First-principles data

[r2SCAN ΔSCF] alpha-alumina, complex of a zinc-for-aluminum substitution and a zirconium-for-aluminum substitution, charge 0, atom: O with 2 Al at 1.84 Å, 1 Zr at 2.07 Å and 1 Zn at 2.30 Å, 2.1 Å from the defect (remark: such values missed their lab check): core-level O 1s binding-energy shift (relative to the perfect crystal) = -0.47 eV, initial-state part of the O 1s shift (relative to the perfect crystal) = -0.09 eV, final-state (screening) part of the O 1s shift (relative to the perfect crystal) = -0.38 eV
[PBEsol ΔSCF on r2SCAN+rVV10 geometries] α-cristobalite SiO₂(101) with 4.9 Q³ silanols/nm², O atom (in CHNiO2; bonded to C and Ni; one of 2 alike) of the adsorbed product of the step O-Ni(C5H5)* + HCOOH → O-Ni(O2CH)* + CpH (earlier: NiCp2 binds at O-H and loses Cp as CpH), adsorbate coverage of 0.61 per nm² (remark: not checked against measurements; the product may have lower forms): core-level O 1s binding-energy shift (relative to O bonded to C in gaseous HCOOH) = -0.92 eV
[LAK ΔSCF on r2SCAN geometries] amorphous indium gallium oxide with an atomic In:Ga ratio of 3:1, O atom (neighbours Ga at 1.84 Å (which has 5 O), Ga at 2.01 Å (6 O), In at 2.14 Å (5 O), In at 2.33 Å (5 O); 2.84 Å from the defect) at an O vacancy holding one H (charge +1; as H on metal; the missing O was bonded to 4 In; nearest metals In at 2.2 Å, In at 2.4 Å, In at 2.6 Å, In at 2.7 Å and Ga at 2.9 Å) (remark: not checked against measurements; a learned potential made the glass; without the cell's charged background, about 0.2 eV higher per unit of positive charge): core-level O 1s binding-energy shift (relative to its element's mean in the defect-free film) = 0.50 eV
[PBEsol ΔSCF on r2SCAN geometries] beta-Ga2O3 (C2/m), Al on Ga's site next to Al on Ga's site, charge 0, on the Ga site with 6 O at 1.94 to 2.08 Å, atom: O with 2 Ga at 1.87 to 2.09 Å and 2 Al at 1.95 to 2.01 Å, 2.0 Å from the defect (remark: such values missed their lab check): core-level O 1s binding-energy shift (relative to the same site in the perfect crystal) = 0.08 eV, core-level O 1s binding-energy shift (relative to the mean over O's sites in the perfect crystal) = 0.19 eV
[r2SCAN ΔSCF on HSE06 geometries] all-amorphous HfO₂-on-Al₂O₃ stack, O atom (bonded to 1 Al at 1.71 Å and 1 Hf at 1.95 Å with an angle of 152°; 3.2 Å from the defect's centre; 0.4 Å into the amorphous HfO2 from the interface) at an O vacancy with added F (charge +1; 0.1 Å into the amorphous Al2O3 from the interface) in a stack (remark: atoms' shifts narrowly missed their lab check; one small model of the interface; includes a wider rearrangement of the stack; atoms move off their sites): core-level O 1s binding-energy shift (relative to the mean line inside the amorphous HfO2 without the defect) = -0.51 eV
[LAK ΔSCF on r2SCAN geometries] W(001)/orthorhombic Hf₀.₅Zr₀.₅O₂/W(001) stack, O atom (bonded to 2 W at 2.05 to 2.18 Å and 2 Hf at 2.14 to 2.21 Å; 3.9 Å from the defect's centre; 1.6 Å into the orthorhombic Hf0.5Zr0.5O2 from the electrode's outer plane that the polarization points towards) at F on O's site (2.1 Å into the orthorhombic Hf0.5Zr0.5O2 from the electrode's outer plane that the polarization points towards) in a stack (remark: atoms' shifts narrowly missed their lab check; one small model of the interface): core-level O 1s binding-energy shift (relative to the same atom without the defect) = 0.09 eV
[r2SCAN ΔSCF on HSE06 geometries] all-amorphous ZrO₂-on-Al₂O₃ stack, O atom (bonded to 4 Zr at 2.11 to 2.36 Å; 2.2 Å from the defect's centre; 5.9 Å into the amorphous ZrO2 from the interface) at an O vacancy (charge +1; spin moment 1 μB; 5.6 Å into the amorphous ZrO2 from the interface) in a stack (remark: atoms' shifts narrowly missed their lab check; one small model of the interface; the mean of any spin-split line; includes a wider rearrangement of the stack): core-level O 1s binding-energy shift (relative to the mean line inside the amorphous ZrO2 without the defect) = 0.54 eV
[HSE06 ΔSCF on r2SCAN geometries] amorphous indium gallium oxide with an atomic In:Ga ratio of 1:1, O atom (of those within 4 Å) whose 1s level changes most at an O vacancy (charge 0) (remark: not checked against measurements; a learned potential made the glass; some sites may ionize in a larger cell; some sites aren't minima in HSE06; some sites include a lasting rearrangement of the glass): core-level O 1s binding-energy shift (relative to its element's mean in the defect-free film, mean over the 3 sites where it's bonded to 2 In and 2 Ga) = 0.09 eV, core-level O 1s binding-energy shift (relative to its element's mean in the defect-free film, mean over the 3 sites where it's bonded to 3 In) = -0.53 eV, core-level O 1s binding-energy shift (relative to its element's mean in the defect-free film, mean over the 3 sites where it's bonded to 3 In and 1 Ga) = -0.06 eV, core-level O 1s binding-energy shift (relative to its element's mean in the defect-free film, mean over the 5 sites where it's bonded to 1 In and 2 Ga) = -0.20 eV